Calculated properties

According to HSEsol, fergusonite LaNbO4 in C2/c has a net spin moment of 0.00 μB/atom.
At the r2SCANh level, ordered Mg0.5Zn0.5S in Pna2_1 shows a ΔH_f of -1.34 eV/atom.
At the PBE0 level, SrDy2O4 in Pnma shows a clamped-ion dielectric permittivity ε(∞) of 3.70, a frequency of the softest optical mode at the Brillouin-zone center of 56 cm^-1 and a maximum phonon frequency ω_max at Γ (with NAC) of 630 cm^-1.
At the HSE06 level, HfS2I2 in C2/m shows a calculated bandgap energy of 2.45 eV.
According to r2SCAN, Zr5Pb3 in P63/mcm has a net spin moment of 0.00 μB/atom.
At the r2SCAN, Reuss's bound at 300 K level, Hf5Si4 in P4_12_12 shows a bulk modulus in the Reuss approximation at T = 300 K from the r2SCAN meta-GGA of 148.2 GPa.
According to Boltzmann equation in r2SCAN+rVV10, AgSb4Te7 in P-3m1 (remark: without scattering by electrons; metallic, and in good metals electrons carry most of the heat; the lattice part leaves out scattering by electrons, so may be too high) has an average lattice thermal conductivity at 300 K from the Boltzmann transport equation with r2SCAN of 1.25 W/mK.
At the r2SCAN+rVV10 level, ZnIn2GeP4 in I-42m shows a lattice thermal conductivity κ_a at 300 K from r2SCAN BTE calculations of 29.44 W/mK, a lattice thermal conductivity along the b axis at 300 K (BTE, r2SCAN) of 29.44 W/mK, a lattice thermal conductivity κ_L in the c direction at 300 K from the phonon BTE with the r2SCAN functional of 28.17 W/mK, a phonon mean-free-path at a normalised accumulated thermal conductivity of 0.5 at 300 K (Peierls–Boltzmann equation, r²SCAN) of 341.4 nm, an isotopically pure average lattice thermal conductivity at 300 K (r2SCAN, BTE) of 29.98 W/mK and a four-phonon (4ph) share of scattering among the phonons responsible for heat transport at 300 K from the Peierls–Boltzmann equation in r2SCAN of 14.8 %.
At the r2SCAN+rVV10 level, CuIn2AsSe2 in I-4m2 shows a compression modulus of 63 GPa.
According to r2SCAN, a Fe9ZnGe2(116) slab in I4/mmm has a workfunction of 4.70 eV.
At the r2SCAN, from the elastic constants level, TmCuO2 in R-3m shows a compressional wave speed in the polycrystal of 5.05 km s⁻¹, a polycrystalline transverse sound velocity of 2.32 km s⁻¹ and an elastic Debye temperature of 306 K.
According to r2SCAN, KBe2(BO3)F2 in R-3c has a density ρ of 2.44 g/cc, a signed distance to the hull of all other phases (positive above) of -26 meV/atom and a cohesive energy of the solid of 5.81 eV/atom. As measured, KBe2(BO3)F2 (R32) has a density of 2.4 g/cm³ (single crystal).
According to r2SCAN, Hf2TiC3 in P-3m1 has a ΔH_f of -1.01 eV/atom.
At the r2SCAN level, Mo2AlC MAX phase in P63/mmc shows a clean-limit λ_L (r2SCAN, SOC-corrected where applicable) of 47 nm, a ξ_0 (clean limit, r2SCAN + any SOC correction) of 1647 nm, a product λ⟨ω²⟩ of EPC constant and mean square phonon frequency in r2SCAN, with any SOC correction of 449 meV², a logarithmic moment ω_log of the Eliashberg spectral function at the r2SCAN level, after any spin-orbit correction of 24.9 meV and a pair-breaking current density in the absence of defects of 2.82 MA/cm².
At the r2SCAN level, the (100) surface of Sr4BiO7 in P21 shows a surface energy γ of 0.84 J/m2.
At the linear response in r2SCAN level, BaCd4Ge2 in Cmmm shows an electron-phonon mass enhancement parameter λ of 0.41.